compound & symmetry & method & volume [Å³ per atom] \\
\hline
InSBr & P3m1 & r2SCAN+rVV10 & 26.1 \\